Calculated properties

With r2SCAN+D4, we obtain for alpha-BiI in C2/m a holes' least distance to the next band, among the states near their edge of 0.07 eV, a hole mass in the lightest direction of 0.51 mₑ, a hole mass in the heaviest direction of 35.43 mₑ, a holes' distance to the next band at their edge of 0.10 eV and a limited density-of-states mass of the electrons of 0.36 mₑ.

With r2SCAN+rVV10, we obtain for AuAsTe in P213 a volume of 24 Å³ per atom.

Calculations on TiMoRu$_{2}$As$_{2}$ in R3m, #160 with r2SCAN, of the electrons alone, at long wavelengths yield a refractive index of 4.986 and a birefringence of 0.225.

Calculations on TiVOs$_{2}$ in Fm$\bar{3}$m, #225 with PBE yield a volume of 14 Å³ per atom.

Calculations on NaHg2O2I in P6222 with r2SCAN yield a share of the lattice thermal conductivity that is tunnelling between modes in r2SCAN at 300 K of 13 %, a ratio of the best direction's lattice thermal conductivity to the worst's at 300 K by the Boltzmann equation in r2SCAN of 2.44, a lattice thermal conductivity in its worst direction at 300 K by the Boltzmann equation in r2SCAN of 1.24 W/(m K), a mean width of the phonons, as a share of their frequency, in r2SCAN at 300 K of 4.0 %, a lattice thermal conductivity in its best direction at 300 K by the Boltzmann equation in r2SCAN of 3.03 W/(m K) and a free path beyond which half of the heat is carried at 300 K by the Boltzmann equation in r2SCAN of 15.9 nm.

Calculations on P$_{2}$TeO$_{7}$ in P2$_{1}$/c, #14 with r2SCAN+rVV10 yield a density of 3.70 g/cm³, an energy above competing phases of 23 meV/atom and a cohesive energy of 4.88 eV/atom.

Calculations on KTlCl2 in P4/mmm with r2SCAN yield an electronic permittivity by r2SCAN of 3.60.

Calculations on RaTaN$_{2}$ in P4/nmm, #129 with r2SCAN+rVV10 yield a volume of 18 Å³ per atom.

Calculations on Li$_{2}$AuZn in F$\bar{4}$3m, #216 with PBEsol yield a phonon-limited resistivity at 300 K along the best direction of 9.24 μΩ cm, a ratio of the highest to the lowest resistivity by direction of 1.00, a phonon-limited resistivity at 77 K by Ziman's formula of 1.65 μΩ cm, a rise of the phonon-limited resistivity with temperature at 300 K of 0.37 % per K, a Drude lifetime of the electrons at 300 K of 9.4 fs and a plasma energy in PBEsol of 7.51 eV.

With r2SCAN+rVV10, averaged at 300 K, we obtain for Rb$_{2}$P$_{2}$S$_{6}$ in Immm, #71 a mean hole mass of 1.17 mₑ.

Calculations on LaCuTeSe in P21/m with r2SCAN yield a net magnetic moment of 0.0 μB per atom.

With r2SCAN+rVV10, we obtain for Y$_{2}$PI$_{2}$ in R$\bar{3}$m, #166 a net magnetic moment of 0.0 μB per atom.

With HSE06, we obtain for Li4MgWN4 in Pmmn a computed least direct gap of 4.33 eV and a computed band gap with spin-orbit coupling of 4.22 eV.

Calculations on Hg$_{2}$Zn$_{3}$(CN)$_{4}$Cl$_{2}$ in C222, #21 with r2SCAN+rVV10 (remark: without LO-TO splitting) yield a highest zone-center phonon frequency of 2264 cm⁻¹.

Calculations on LiPa$_{7}$As$_{4}$S$_{12}$ in P1, #1 with r2SCAN yield a computed least direct gap of 0.90 eV.

Calculations on PbY$_{2}$Br$_{4}$Cl$_{4}$ in C2/m, #12 with rev-vdW-DF2 yield a density of 3.93 g/cm³ and an energy above competing phases of 54 meV/atom.